Calculated properties

| compound | space group | system | method | remark | result | experiment |
|---|---|---|---|---|---|---|
| Au2AgCoIn2 | P-4m2 | - | r2SCAN+rVV10 | not the ground state | magnetic moment per atom 0.33 μB/atom | - |
| VFe3 | Pm-3m | uniaxial strain ε = +0.5% along [111] | DFT (PBEsol) | doubtful | lowest zone-centre optic mode frequency (negative when imaginary) 216.5 cm-1 | - |
| Mn2CoZn | P4mm | - | DFT-LDA | - | density of electronic states g(E) within roughly 0.2 eV on either side of the Fermi level 1.063 states/eV per atom; average electron speed at the Fermi level 1.576 10⁵ m/s; DOS spin polarization near EF 22.95 %; largest on-site spin moment 3.073 μ_B | - |
| ZnLaScCd | F-43m | - | HSE03 | - | atomic volume 25.1 Å3/atom | - |
| Zr2AuGa | P4/mmm | - | DFT (PBEsol) | - | product of resistivity and electron mean free path, averaged over directions 9.711 10⁻¹⁶ Ω m²; in-plane ρ0 × λ (⊥ c) 7.634 10⁻¹⁶ Ω m²; ρλ along the c-axis 21.31 10⁻¹⁶ Ω m²; νH 0.332; vL (polycrystal) 4.408 km s⁻¹; polycrystalline transverse sound velocity 2.209 km s⁻¹ | - |
| InGa2Al2Sb5 | R3m | - | DFT (PBEsol) | - | elastic tensor component C44 24.37 GPa; νH 0.271; HV (empirical estimate) 4.072 GPa; vL (polycrystal) 4.111 km s⁻¹; polycrystalline transverse sound velocity 2.304 km s⁻¹; Debye temperature from elastic wave velocities 245.8 K | - |
| Pt2CuGa | Fmmm | - | rev-vdW-DF2 | - | atomic volume 14.1 Å3/atom | - |
| TiTa3V2N6 | R32 | - | DFT (PBEsol) | without LO-TO splitting | highest optical phonon frequency at Γ 695 cm-1 | - |
| ordered AlP0.5Sb0.5 | Pmn21 | - | WC | doubtful: it includes the strain energy of another functional's geometry | formation energy -0.30 eV per atom | - |
| Mg2ZnCdSe4 | Cm | +2% (010) biaxial strain | r2SCAN meta-GGA | - | lowest zone-centre optic mode frequency (negative when imaginary) 46.60 cm-1; average ε∞ 5.222; directionally averaged long-wavelength refractive index 2.285 | - |
| Zr2AgAl | P4/mmm | +1% uniaxial strain along [110] | DFT-LDA | doubtful: the average over energy may be far from the value at the Fermi level itself, and can even change the other way | density of electronic states g(E) within roughly 0.2 eV on either side of the Fermi level 0.836 states/eV per atom | - |
| ZrSn2S4Se2 | Cm | +0.75% biaxial strain in the (010) plane | PET-OMat-S+D3(BJ) (machine-learned potential) | without LO-TO splitting | highest optical phonon frequency at Γ 319 cm-1 | - |
| Nb4B2SnSe | P-6m2 | at the lattice parameters of Nb4B2SnS | r2SCAN meta-GGA | - | density of electronic states g(E) within roughly 0.2 eV on either side of the Fermi level 0.346 states/eV per atom | - |
| BeTe | P42/mnm | uniaxial strain ε = +2% along [110] | HISS+SOC | - | computed min. direct gap 2.916 eV | unstrained BeTe (zinc blende, F-43m): smallest direct gap = 4.1 eV (300 K, optical reflection) |
| Ga3AlP2Sb2 | P3m1 | -1% uniaxial strain along [11-20] | optPBE-vdW | - | density of electronic states g(E) within roughly 0.2 eV on either side of the Fermi level 0.052 states/eV per atom; strain energy per atom 0.710 meV per atom; uniaxial normal stress (compression negative) -0.851 GPa | - |
| ZrRhAu2 | P4/mmm | - | BEEF-vdW | - | atomic volume 17.9 Å3/atom | - |